Relaxed structures from a DFT study of an O vacancy near the interface of SiO2 on Si(001) (model 3)

They can include metastable forms and reference structures, such as a clean host or a free molecule. Learned potentials proposed many of the starting structures, and made any amorphous part.

A reaction's end (H9NO68Si133), relaxed in r2SCAN:
211
Lattice="10.8886 0 0 0 10.8886 0 0.5359 0.1607 30.0152" pbc="T T T"
O 2.855 8.208 0.182
O 8.361 2.735 0.253
Si 1.715 7.111 0.648
Si 1.334 1.296 0.705
Si 4.44 4.111 0.683
Si 7.508 7.402 0.742
Si 9.216 9.119 0.7
Si 3.958 9.344 0.66
Si 7.286 1.608 0.806
Si 9.496 3.776 0.856
Si 2.857 5.414 1.881
Si 5.625 8.219 1.93
Si 2.847 0.047 1.999
Si 8.367 5.539 1.953
Si 0.128 8.221 1.981
Si 5.711 2.784 2.103
Si 8.345 10.85 2.072
Si 0.069 2.585 2.195
Si 4.252 1.394 3.35
Si 1.511 4.077 3.326
Si 4.261 6.779 3.268
Si 7.024 4.194 3.409
Si 9.741 6.804 3.38
Si 1.476 9.58 3.368
Si 6.882 9.575 3.395
Si 9.645 1.258 3.535
Si 2.877 8.159 4.639
Si 2.876 2.744 4.708
Si 0.181 5.431 4.732
Si 5.586 5.484 4.732
Si 8.301 8.175 4.692
Si 5.562 0.039 4.76
Si 8.312 2.745 4.762
Si 0.158 10.848 4.837
Si 1.517 1.382 6.101
Si 6.928 1.399 6.108
Si 4.227 4.106 6.079
Si 9.697 4.081 6.1
Si 1.535 6.816 6.06
Si 6.947 6.837 6.09
Si 4.194 9.525 6.059
Si 9.641 9.496 6.122
Si 8.307 5.443 7.426
Si 2.869 5.461 7.446
Si 0.139 8.138 7.435
Si 5.565 8.193 7.437
Si 2.852 10.885 7.439
Si 0.147 2.721 7.469
Si 5.57 2.748 7.453
Si 8.29 10.902 7.452
Si 4.203 1.376 8.782
Si 9.652 1.364 8.825
Si 1.507 4.089 8.806
Si 6.945 4.096 8.805
Si 4.217 6.83 8.816
Si 9.669 6.783 8.793
Si 1.477 9.523 8.791
Si 6.909 9.556 8.807
Si 8.279 8.151 10.109
Si 2.867 2.728 10.16
Si 8.282 2.73 10.186
Si 11.017 5.421 10.159
Si 5.588 5.461 10.155
Si 2.827 8.18 10.173
Si 5.539 10.929 10.155
Si 11.014 10.873 10.162
Si 1.505 1.354 11.5
Si 6.867 1.398 11.54
Si 4.23 4.106 11.514
Si 9.661 4.084 11.544
Si 1.476 6.775 11.522
Si 6.948 6.811 11.519
Si 9.616 9.493 11.472
Si 4.173 9.584 11.516
Si 11.043 2.697 12.85
Si 10.92 8.084 12.832
Si 5.554 8.206 12.801
Si 8.215 10.837 12.79
Si 2.88 5.443 12.884
Si 8.298 5.449 12.913
Si 2.824 10.92 12.931
Si 5.545 2.795 12.952
Si 9.593 1.3 14.064
Si 1.39 9.44 14.117
Si 1.53 4.046 14.223
Si 4.245 6.882 14.196
Si 6.883 9.506 14.213
Si 4.173 1.442 14.323
Si 6.944 4.154 14.335
Si 9.618 6.783 14.34
Si 10.835 10.722 15.407
Si 8.373 2.675 15.51
Si 2.773 8.178 15.498
Si 11.067 5.379 15.589
Si 5.705 5.725 15.644
Si 5.596 10.952 15.551
Si 8.182 8.155 15.661
Si 2.999 2.952 15.752
O 0.98 0.823 16.202
Si 3.978 9.751 16.708
Si 10.081 3.633 16.801
Si 7.246 1.146 16.871
Si 4.156 4.603 16.867
Si 1.745 6.566 16.888
Si 9.336 9.713 16.907
O 2.3 2.575 17.245
Si 0.782 1.985 17.311
Si 6.791 7.1 17.264
O 2.949 5.586 17.41
O 8.301 10.894 17.417
H 3.094 10.679 17.464
O 6.676 1.98 18.145
H 9.613 4.025 18.143
O 4.917 3.988 18.168
O 0.994 7.176 18.196
Si 5.21 8.605 18.226
O 9.927 8.971 18.252
O 11.219 1.257 18.683
Si 6.198 3.332 18.888
O 9.46 6.396 18.895
Si 10.53 7.625 18.948
O 7.427 4.404 18.972
Si 7.886 5.979 19.12
O 4.172 7.753 19.181
O 5.899 9.749 19.208
Si 10.823 1.145 20.242
O 5.702 2.867 20.34
O 9.206 1.035 20.471
O 10.951 8.011 20.464
O 7.665 6.318 20.707
Si 5.548 10.198 20.73
Si 4.265 7.489 20.77
O 0.565 10.647 20.828
O 4.509 0.548 20.868
O 0.506 2.47 20.955
O 3.127 2.783 21.018
O 5.175 6.172 20.989
Si 4.585 2.134 21.24
O 2.812 7.168 21.395
O 4.923 8.851 21.433
Si 10.783 9.292 21.434
O 6.904 10.742 21.412
O 9.188 9.542 21.586
Si 8.477 10.992 21.597
Si 1.723 3.178 21.742
O 1.525 4.806 21.694
Si 6.545 5.942 21.844
O 6.769 4.435 22.427
Si 2.31 6.02 22.423
O 5.089 2.379 22.768
O 0.511 9.033 22.892
O 8.739 0.803 23.024
O 3.595 5.352 23.148
O 1.659 2.601 23.245
N 6.445 6.918 23.207
H 6.223 7.899 23.202
Si 6.125 3.394 23.501
O 1.462 6.737 23.6
H 8.788 7.521 23.706
H 2.1 3.084 23.952
H 6.797 6.594 24.088
Si 0.973 8.174 24.17
O 7.231 2.52 24.287
Si 8.127 1.188 24.458
O 5.366 4.252 24.652
Si 4.011 5.122 24.685
O 2.055 9.034 24.998
O 7.248 10.812 24.999
Si 9.137 7.477 25.12
O 10.694 7.876 25.247
O 2.796 4.231 25.31
O 9.366 1.516 25.443
O 4.179 6.522 25.459
O 8.862 5.956 25.664
O 5.684 8.728 25.745
O 8.272 8.552 25.982
Si 7.036 9.593 26.049
O 0.815 2.708 26.133
H 3.236 10.851 26.256
Si 4.703 7.653 26.489
Si 2.47 9.619 26.46
Si 10.214 2.246 26.6
Si 2.065 3.61 26.61
O 9.442 3.625 26.999
Si 9.037 5.194 27.09
O 3.444 8.467 27.104
O 3.125 2.67 27.38
O 1.194 9.961 27.418
O 5.283 4.211 27.456
O 6.938 10.239 27.524
O 1.629 4.836 27.554
O 5.526 6.869 27.648
O 5.386 1.497 27.742
O 10.402 1.151 27.788
O 7.645 5.279 27.886
O 10.184 6.037 27.883
Si 4.582 2.864 28.041
Si 6.077 5.443 28.175
Si 6.137 0.302 28.546
Si 11.139 10.757 28.48
Si 0.64 5.524 28.625
O 10.058 9.733 29.142
O 1.456 6.72 29.331
H 7.743 7.317 29.328
O 5.069 10.272 29.343
O 7.195 1.003 29.529
O 4.464 3.122 29.635
O 11.047 4.399 29.674
O 1.11 0.372 29.751
H 2.414 2.479 29.829
O 5.83 5.347 29.778

A reaction's end (H9NO68Si133), relaxed in r2SCAN:
211
Lattice="10.8886 0 0 0 10.8886 0 0.5359 0.1607 30.0152" pbc="T T T"
O 2.757 8.179 0.116
O 8.26 2.696 0.233
Si 4.392 4.087 0.592
Si 1.596 7.085 0.559
Si 3.875 9.299 0.603
Si 1.263 1.284 0.689
Si 9.106 9.102 0.734
Si 7.204 1.547 0.773
Si 9.372 3.782 0.79
Si 7.421 7.374 0.753
Si 2.79 5.396 1.796
Si 5.538 8.204 1.918
Si 2.792 0.023 1.958
Si 8.284 5.515 1.962
Si 0.058 8.197 1.952
Si 10.894 2.626 2.127
Si 5.638 2.761 2.053
Si 8.269 10.839 2.095
Si 4.187 6.748 3.234
Si 4.196 1.369 3.322
Si 1.465 4.077 3.288
Si 1.425 9.554 3.336
Si 6.951 4.154 3.394
Si 9.687 6.78 3.367
Si 6.809 9.552 3.398
Si 9.611 1.271 3.496
Si 2.829 8.14 4.622
Si 2.826 2.73 4.678
Si 0.146 5.422 4.719
Si 5.526 5.463 4.711
Si 8.253 8.156 4.683
Si 5.508 0.029 4.76
Si 8.271 2.731 4.75
Si 0.119 10.845 4.802
Si 1.483 1.364 6.086
Si 6.898 1.381 6.105
Si 4.186 4.082 6.068
Si 9.666 4.065 6.091
Si 1.502 6.802 6.058
Si 6.907 6.809 6.077
Si 4.154 9.501 6.058
Si 9.609 9.488 6.101
Si 2.846 5.446 7.446
Si 8.284 5.431 7.425
Si 11.003 8.136 7.429
Si 5.543 8.173 7.437
Si 2.822 10.873 7.438
Si 5.546 2.738 7.451
Si 11.012 2.706 7.464
Si 8.27 10.888 7.451
Si 9.64 1.347 8.833
Si 4.189 1.358 8.784
Si 1.494 4.067 8.809
Si 6.934 4.08 8.814
Si 4.209 6.804 8.827
Si 9.657 6.773 8.793
Si 1.46 9.51 8.802
Si 6.899 9.536 8.811
Si 8.279 8.139 10.123
Si 2.864 2.713 10.173
Si 8.281 2.718 10.2
Si 5.589 5.44 10.183
Si 11.019 5.414 10.161
Si 2.833 8.173 10.18
Si 5.537 10.918 10.161
Si 11.007 10.864 10.184
Si 1.514 1.338 11.526
Si 4.242 4.067 11.548
Si 1.5 6.757 11.527
Si 6.959 6.801 11.543
Si 9.616 9.479 11.501
Si 4.187 9.571 11.535
Si 6.871 1.379 11.558
Si 9.674 4.075 11.555
Si 10.96 8.075 12.84
Si 5.581 8.209 12.834
Si 8.207 10.822 12.826
Si 11.063 2.697 12.872
Si 2.915 5.438 12.906
Si 8.323 5.441 12.934
Si 5.56 2.753 13.006
Si 2.852 10.911 12.964
Si 9.6 1.295 14.072
Si 1.436 9.417 14.142
Si 1.577 4.04 14.245
Si 4.297 6.871 14.232
Si 9.67 6.78 14.346
Si 6.885 9.505 14.289
Si 4.206 1.386 14.414
Si 6.972 4.144 14.359
Si 10.891 10.742 15.393
Si 8.382 2.656 15.537
Si 2.818 8.15 15.537
Si 11.112 5.377 15.604
Si 5.794 5.746 15.692
Si 8.274 8.175 15.674
Si 5.579 10.875 15.727
Si 3.065 2.965 15.788
O 1.07 0.888 16.092
Si 10.105 3.641 16.791
Si 4.248 4.616 16.908
Si 1.804 6.537 16.913
Si 4.009 9.568 16.941
Si 9.417 9.753 16.921
Si 7.28 1.144 16.953
Si 0.821 2.004 17.24
O 2.337 2.599 17.273
Si 6.974 7.091 17.326
O 3.037 5.597 17.459
O 8.364 10.902 17.466
H 3.103 10.49 17.683
O 5.057 4.018 18.193
H 9.689 4.031 18.152
O 1.088 7.185 18.225
O 10.012 8.985 18.245
O 6.799 2.013 18.253
Si 5.423 8.48 18.425
O 11.188 1.188 18.543
Si 6.347 3.406 18.944
O 7.587 4.458 19.037
Si 10.66 7.696 18.993
O 9.597 6.465 19.101
O 5.995 9.826 19.214
Si 8.027 6.019 19.297
O 4.948 7.471 19.652
Si 10.969 1.344 20.133
O 5.864 3.07 20.432
O 11.158 8.226 20.445
O 0.737 2.747 20.531
O 9.391 1.384 20.56
O 4.611 0.763 20.73
Si 5.682 10.447 20.675
O 0.754 10.913 20.82
O 7.788 6.282 20.908
O 3.28 2.995 21.026
O 7.063 0.169 21.233
Si 4.705 2.305 21.244
O 1.681 5.087 21.282
Si 4.734 7.666 21.254
Si 10.972 9.54 21.37
O 9.367 9.829 21.416
Si 1.806 3.468 21.495
Si 8.614 0.376 21.558
O 3.183 7.346 21.571
O 5.11 9.224 21.594
O 5.668 6.742 22.201
H 7.973 8.563 22.212
Si 2.373 6.146 22.294
Si 7.143 6.015 22.427
O 6.947 4.411 22.679
O 5.175 2.398 22.793
O 0.653 9.231 22.841
O 1.414 2.977 22.98
O 8.696 0.847 23.098
O 3.449 5.241 23.1
H 6.62 8.808 23.111
N 7.628 8.687 23.159
O 1.321 6.746 23.348
H 8.019 9.559 23.49
Si 6.146 3.384 23.643
H 1.836 3.351 23.761
O 9.812 7.579 23.934
Si 0.46 8.002 23.893
Si 8.292 7.137 24.362
O 7.137 2.45 24.512
Si 8.067 1.135 24.563
Si 3.879 5.088 24.639
O 5.258 4.26 24.672
O 7.208 10.709 25.018
O 2.668 4.229 25.298
O 8.618 5.77 25.334
O 4.057 6.549 25.286
O 0.987 8.466 25.341
O 9.323 1.396 25.533
O 7.795 8.16 25.638
H 2.597 10.406 25.602
O 5.334 8.848 25.799
Si 6.851 9.431 25.994
O 0.724 2.686 26.175
Si 1.929 9.329 26.342
Si 4.436 7.637 26.428
Si 10.11 2.258 26.649
Si 2.009 3.559 26.616
Si 8.905 5.229 26.824
O 9.28 3.629 26.904
O 3.064 8.319 26.962
O 3.127 2.605 27.288
O 5.303 4.123 27.39
O 10.165 6.025 27.526
O 1.007 9.991 27.499
O 6.93 10.077 27.487
O 1.618 4.755 27.619
O 5.26 6.811 27.566
O 5.381 1.402 27.695
O 7.565 5.444 27.72
O 10.291 1.236 27.907
Si 4.58 2.785 27.972
Si 5.996 5.443 28.062
Si 6.123 0.183 28.489
Si 11.386 5.538 28.484
Si 10.97 10.79 28.557
O 9.872 9.762 29.178
O 1.278 6.736 29.253
H 7.688 7.282 29.334
O 5.024 10.176 29.275
O 7.16 0.886 29.501
O 10.772 4.484 29.538
O 4.428 3.07 29.563
H 2.344 2.388 29.722
O 5.785 5.314 29.676
O 0.95 0.332 29.848

A reaction's end (H9NO68Si133), relaxed in r2SCAN:
211
Lattice="10.8886 0 0 0 10.8886 0 0.5359 0.1607 30.0152" pbc="T T T"
O 2.859 8.216 0.184
O 8.382 2.748 0.274
Si 1.316 1.277 0.738
Si 4.401 4.148 0.695
Si 1.712 7.133 0.669
Si 9.17 9.128 0.737
Si 3.963 9.347 0.671
Si 7.278 1.647 0.825
Si 7.487 7.396 0.764
Si 9.526 3.773 0.887
Si 2.835 5.434 1.912
Si 2.855 0.048 2.01
Si 8.377 5.541 1.96
Si 0.114 8.242 1.985
Si 5.613 8.219 1.952
Si 5.701 2.824 2.104
Si 8.315 10.868 2.092
Si 0.08 2.583 2.233
Si 4.255 1.408 3.349
Si 4.254 6.784 3.289
Si 1.508 4.085 3.353
Si 7.028 4.206 3.417
Si 9.743 6.813 3.384
Si 1.476 9.584 3.376
Si 6.867 9.58 3.412
Si 9.638 1.254 3.551
Si 2.879 2.746 4.714
Si 0.174 5.438 4.745
Si 5.588 5.489 4.74
Si 2.87 8.162 4.652
Si 8.299 8.179 4.693
Si 5.552 0.047 4.769
Si 8.307 2.747 4.77
Si 0.157 10.845 4.844
Si 1.518 1.382 6.099
Si 6.928 1.396 6.113
Si 4.233 4.103 6.081
Si 9.694 4.082 6.105
Si 1.534 6.814 6.069
Si 6.949 6.841 6.089
Si 4.19 9.527 6.067
Si 9.642 9.491 6.123
Si 8.304 5.444 7.424
Si 2.872 5.454 7.445
Si 0.136 8.133 7.437
Si 5.568 8.191 7.436
Si 2.847 10.884 7.439
Si 8.292 10.896 7.45
Si 0.149 2.717 7.464
Si 5.569 2.744 7.454
Si 4.203 1.37 8.779
Si 9.658 1.355 8.817
Si 1.514 4.076 8.801
Si 6.95 4.091 8.795
Si 4.227 6.817 8.809
Si 9.668 6.777 8.791
Si 1.476 9.517 8.785
Si 6.915 9.549 8.805
Si 11.017 5.407 10.14
Si 8.282 8.142 10.111
Si 5.543 10.923 10.142
Si 2.868 2.715 10.161
Si 8.288 2.723 10.166
Si 5.593 5.44 10.15
Si 2.836 8.173 10.151
Si 11.016 10.862 10.157
Si 1.506 1.335 11.499
Si 6.877 1.392 11.516
Si 4.245 4.077 11.515
Si 9.668 4.066 11.525
Si 1.49 6.757 11.481
Si 6.95 6.791 11.508
Si 9.624 9.485 11.472
Si 4.178 9.574 11.494
Si 11.037 2.678 12.839
Si 2.882 5.43 12.848
Si 10.955 8.064 12.798
Si 5.549 8.189 12.773
Si 8.214 10.84 12.774
Si 8.304 5.423 12.89
Si 2.834 10.898 12.922
Si 5.561 2.754 12.956
Si 9.581 1.296 14.069
Si 1.416 9.406 14.105
Si 1.548 4.024 14.182
Si 4.223 6.875 14.16
Si 6.875 9.5 14.171
Si 4.193 1.384 14.334
Si 6.956 4.13 14.322
Si 9.655 6.758 14.28
Si 10.867 10.71 15.364
Si 8.361 2.657 15.543
Si 11.088 5.353 15.539
Si 2.782 8.153 15.521
Si 8.245 8.177 15.545
Si 5.699 5.73 15.568
Si 5.567 10.849 15.594
Si 3.033 2.943 15.704
O 1.071 0.805 16.092
Si 10.137 3.604 16.757
Si 4.174 4.604 16.816
Si 7.23 1.07 16.856
Si 1.742 6.522 16.871
Si 4.002 9.618 16.859
Si 9.375 9.7 16.86
Si 6.849 7.122 17.09
Si 0.834 1.958 17.204
O 2.347 2.558 17.202
O 2.974 5.575 17.397
O 8.324 10.852 17.39
H 3.111 10.576 17.572
O 6.6 1.838 18.147
O 4.948 3.936 18.079
H 9.876 4.011 18.152
O 0.975 7.099 18.188
O 9.93 8.917 18.191
O 7.585 4.266 18.417
Si 5.381 8.53 18.355
O 11.205 1.201 18.538
Si 6.293 3.32 18.719
Si 7.866 5.853 18.783
O 9.42 6.379 18.939
Si 10.516 7.59 18.926
O 6.042 9.796 19.202
O 4.725 7.556 19.507
Si 10.953 1.209 20.13
O 7.129 5.941 20.2
O 5.955 3.141 20.28
O 10.96 8.051 20.418
O 9.365 1.203 20.516
O 4.698 0.838 20.634
O 0.756 2.548 20.682
Si 5.671 10.438 20.653
O 0.683 10.703 20.703
O 3.343 3.037 20.889
Si 4.793 2.385 21.113
Si 4.598 7.713 21.123
Si 10.878 9.379 21.342
O 7.035 10.955 21.337
O 1.64 4.96 21.385
Si 1.881 3.343 21.517
O 3.082 7.289 21.522
O 4.907 9.273 21.492
Si 8.601 0.259 21.604
O 9.3 9.689 21.564
Si 7.103 6.064 21.838
H 8.388 6.727 22.034
O 5.653 6.835 21.976
Si 2.336 6.09 22.313
O 7.019 4.578 22.536
O 5.25 2.553 22.663
O 0.699 9.122 22.767
O 1.713 2.796 23.027
O 8.793 0.9 23.07
O 3.494 5.301 23.129
O 1.272 6.667 23.387
Si 6.249 3.523 23.492
H 2.145 3.241 23.762
Si 0.533 8.004 23.918
H 6.541 7.683 23.951
O 9.847 7.72 24.13
N 7.175 6.927 24.166
O 7.242 2.579 24.352
Si 8.135 1.239 24.498
O 5.399 4.372 24.599
Si 3.989 5.157 24.645
H 6.634 6.189 24.6
Si 8.591 7.31 25.048
O 7.259 10.842 25.001
O 2.823 4.272 25.348
O 4.208 6.616 25.305
O 1.185 8.498 25.307
O 9.337 1.546 25.531
H 2.661 10.531 25.616
O 8.973 5.912 25.775
O 5.62 8.854 25.829
O 8.243 8.578 26.026
O 0.764 2.771 26.127
Si 7.024 9.656 26.09
Si 2.069 9.396 26.331
Si 4.617 7.714 26.432
Si 2.023 3.657 26.611
Si 10.194 2.284 26.673
O 3.268 8.452 26.93
O 9.412 3.631 27.149
Si 9.007 5.199 27.217
O 3.048 2.704 27.414
O 5.213 4.226 27.454
O 1.552 4.897 27.523
O 1.124 9.952 27.524
O 6.97 10.336 27.546
O 5.381 6.889 27.609
O 5.307 1.512 27.772
O 10.422 1.199 27.86
O 7.548 5.341 27.876
Si 4.512 2.886 28.064
O 10.103 6.037 28.08
Si 5.976 5.485 28.162
Si 6.116 0.348 28.569
Si 11.076 10.771 28.559
Si 0.628 5.53 28.683
O 9.956 9.766 29.177
H 7.711 7.332 29.349
O 1.47 6.728 29.351
O 5.09 10.263 29.354
O 7.153 1.085 29.543
O 4.409 3.158 29.655
O 11.129 4.371 29.736
H 2.374 2.411 29.798
O 5.74 5.403 29.765
O 1.028 0.331 29.862

A reaction's end (H9NO68Si133), relaxed in r2SCAN:
211
Lattice="10.8886 0 0 0 10.8886 0 0.5359 0.1607 30.0152" pbc="T T T"
O 2.813 8.22 0.193
O 8.326 2.749 0.288
Si 1.295 1.296 0.74
Si 4.385 4.137 0.72
Si 1.664 7.134 0.663
Si 9.154 9.134 0.739
Si 3.918 9.351 0.675
Si 7.463 7.41 0.77
Si 7.242 1.64 0.855
Si 9.46 3.795 0.878
Si 2.805 5.438 1.905
Si 5.583 8.229 1.95
Si 2.824 0.058 2.021
Si 8.332 5.551 1.978
Si 0.085 8.242 1.999
Si 5.669 2.814 2.137
Si 8.3 10.869 2.105
Si 0.044 2.609 2.212
Si 4.226 6.788 3.286
Si 4.226 1.4 3.372
Si 1.481 4.09 3.351
Si 6.995 4.209 3.436
Si 9.714 6.812 3.396
Si 1.448 9.588 3.383
Si 6.844 9.58 3.416
Si 9.622 1.27 3.548
Si 2.849 2.748 4.72
Si 5.555 5.495 4.748
Si 2.847 8.165 4.656
Si 8.272 8.179 4.702
Si 5.532 0.041 4.782
Si 8.286 2.75 4.778
Si 0.151 5.438 4.75
Si 0.133 10.855 4.847
Si 1.496 1.382 6.109
Si 6.909 1.396 6.12
Si 4.206 4.103 6.087
Si 9.676 4.081 6.114
Si 1.513 6.815 6.073
Si 6.925 6.84 6.098
Si 4.171 9.522 6.077
Si 9.619 9.495 6.125
Si 8.284 5.443 7.43
Si 11.005 8.136 7.439
Si 5.549 8.187 7.448
Si 2.829 10.883 7.446
Si 5.548 2.743 7.457
Si 11.018 2.715 7.474
Si 2.85 5.454 7.452
Si 8.273 10.895 7.458
Si 4.187 1.367 8.786
Si 9.642 1.351 8.826
Si 1.496 4.073 8.809
Si 6.932 4.086 8.801
Si 4.209 6.811 8.819
Si 9.651 6.777 8.794
Si 1.459 9.514 8.79
Si 6.899 9.545 8.814
Si 11.001 5.406 10.145
Si 8.268 8.139 10.119
Si 2.853 2.71 10.169
Si 8.271 2.719 10.173
Si 5.577 5.433 10.159
Si 2.821 8.17 10.156
Si 5.528 10.919 10.15
Si 11.001 10.858 10.165
Si 1.494 1.327 11.507
Si 6.866 1.384 11.524
Si 4.234 4.066 11.525
Si 9.656 4.061 11.529
Si 1.478 6.753 11.486
Si 6.938 6.784 11.515
Si 9.612 9.479 11.483
Si 4.165 9.567 11.501
Si 11.025 2.672 12.844
Si 10.949 8.06 12.806
Si 5.537 8.181 12.78
Si 8.203 10.834 12.785
Si 2.871 5.424 12.851
Si 8.294 5.415 12.896
Si 2.824 10.89 12.93
Si 5.549 2.74 12.967
Si 9.573 1.29 14.079
Si 1.413 9.399 14.117
Si 1.542 4.016 14.183
Si 4.213 6.866 14.166
Si 6.862 9.491 14.179
Si 4.186 1.365 14.348
Si 6.949 4.117 14.326
Si 9.65 6.749 14.282
Si 10.864 10.706 15.372
Si 11.083 5.343 15.541
Si 2.78 8.143 15.536
Si 8.241 8.167 15.543
Si 8.349 2.646 15.555
Si 5.691 5.715 15.568
Si 5.554 10.825 15.618
Si 3.031 2.936 15.704
O 1.065 0.792 16.115
Si 10.13 3.596 16.757
Si 4.174 4.589 16.826
Si 7.22 1.053 16.869
Si 1.741 6.505 16.873
Si 4.005 9.579 16.902
Si 9.369 9.691 16.858
Si 6.85 7.102 17.08
Si 0.834 1.959 17.213
O 2.345 2.559 17.202
O 2.974 5.562 17.406
O 8.323 10.841 17.398
H 3.114 10.537 17.615
O 4.947 3.92 18.091
O 6.587 1.81 18.166
H 9.876 4.009 18.152
O 0.975 7.079 18.194
O 9.932 8.904 18.184
O 7.582 4.228 18.44
Si 5.406 8.493 18.397
O 0.333 1.228 18.564
Si 6.28 3.29 18.74
Si 7.868 5.823 18.755
O 9.412 6.371 18.948
Si 10.515 7.578 18.918
O 6.07 9.776 19.21
O 4.818 7.521 19.585
Si 10.973 1.229 20.154
O 7.105 5.944 20.166
O 5.939 3.113 20.303
O 10.947 8.039 20.417
O 9.387 1.22 20.536
O 4.687 0.799 20.613
O 0.764 2.567 20.724
Si 5.701 10.43 20.658
O 0.695 10.707 20.703
O 3.345 3.014 20.918
Si 4.783 2.334 21.133
Si 4.724 7.693 21.207
O 7.054 0.114 21.313
Si 10.887 9.383 21.333
O 1.69 4.976 21.456
O 4.997 9.262 21.539
O 9.303 9.683 21.534
Si 8.617 0.261 21.604
Si 1.898 3.35 21.564
O 3.204 7.271 21.591
H 9.249 6.913 21.695
Si 7.111 5.878 21.785
O 5.812 6.841 22.068
N 8.669 6.312 22.256
Si 2.427 6.091 22.378
O 6.881 4.477 22.574
O 5.219 2.431 22.692
O 0.701 9.115 22.75
H 9.216 5.676 22.811
O 8.82 0.859 23.082
O 1.721 2.799 23.07
O 3.579 5.283 23.176
O 1.374 6.707 23.442
Si 6.183 3.405 23.56
H 2.132 3.251 23.814
Si 0.695 8.077 23.984
H 7.528 7.485 24.153
O 7.233 2.488 24.374
Si 8.16 1.173 24.515
O 10.081 7.779 24.453
O 5.351 4.209 24.695
Si 4.02 5.112 24.711
O 7.319 10.764 25.026
Si 8.644 7.42 25.083
O 1.508 8.697 25.217
O 2.781 4.281 25.358
O 4.249 6.552 25.394
O 9.375 1.503 25.523
O 8.739 5.901 25.689
O 5.68 8.783 25.831
H 2.915 10.678 25.908
Si 7.051 9.611 26.142
O 0.772 2.762 26.151
O 8.284 8.553 26.212
Si 2.242 9.483 26.425
Si 4.681 7.676 26.482
Si 2.03 3.647 26.637
Si 10.197 2.271 26.667
O 3.36 8.446 27.022
O 9.391 3.629 27.065
Si 8.97 5.197 27.128
O 3.073 2.691 27.409
O 5.232 4.234 27.495
O 1.153 9.945 27.541
O 1.598 4.87 27.586
O 6.936 10.331 27.576
O 5.453 6.884 27.675
O 5.321 1.524 27.785
O 10.423 1.196 27.868
O 10.142 6.058 27.868
O 7.595 5.298 27.958
Si 4.523 2.891 28.081
Si 6.021 5.469 28.215
Si 6.085 0.343 28.591
Si 0.587 5.554 28.637
Si 11.085 10.765 28.562
O 9.963 9.761 29.181
O 1.393 6.754 29.349
H 7.707 7.332 29.354
O 5.029 10.274 29.356
O 7.115 1.053 29.592
O 4.396 3.152 29.674
O 10.991 4.431 29.686
H 2.348 2.427 29.792
O 5.766 5.379 29.817
O 1.024 0.333 29.872
